* BaAuSbSe3 in P21/m, P substituting for Sb, 1 in 4: DFT-r2SCAN DOS within ~0.4 eV of EF 0.100 states/eV per atom